{"formula": "a free-standing (111) film of 3 cation layers cut from monoclinic (P21/c) Hf0.5Zr0.5O2", "case": "Hf and Zr in alternate planes, in-plane lattice relaxed, with areas as cut, bare", "xc": "one-shot HSE06 on r²SCAN+rVV10 orbitals and geometries", "remark": "not checked against measurements", "surface energy per unit area (mean of both faces) [J/m2]": 1.18, "energy above the bulk monoclinic (P21/c) polymorph [meV per cation]": 598.7}
{"formula": "a free-standing (-111) film of 2 cation layers cut from monoclinic (P21/c) HfO2", "case": "with 4 × (O replaced by 2 F) on each face per 44 Å² cell", "xc": "PBEsol on r²SCAN+rVV10 geometries", "remark": "not checked against measurements; it may have no barrier to the lower form; only metastable", "surface energy per unit area (mean of both faces, relative to the crystal and free HF and H2O at 0 K) [J/m2]": -0.80, "E_rel w.r.t. bulk monoclinic P21/c, HF(g) and H2O(g) at 0 K [meV per cation]": -544.0, "energy of the exchange reaction between the bare film and HF, evolving H2O, per O replaced by 2 F (negative if exothermic) [eV]": -1.324, "magnitude of the vacuum-level offset between the two faces [eV]": 0.00}
{"formula": "slab model of the tetragonal ZrO2 (100) surface (P42/nmc, free-standing, 8 cation layers)", "case": "orientation given for a 3.6 × 3.6 × 5.2 Å bulk cell, each surface carrying 1 adsorbed HF per 37 Å²", "xc": "r²SCAN+rVV10", "remark": "not checked against measurements", "surface energy per unit area (mean of both faces, relative to the crystal and free HF at 0 K) [J/m2]": 0.66, "total energy referenced to the bulk monoclinic (P21/c) crystal and isolated HF molecules at T = 0 K [meV per cation]": 254.4, "relative energy of the parent bulk polymorph, referenced to bulk monoclinic P21/c [meV per cation]": 60.9}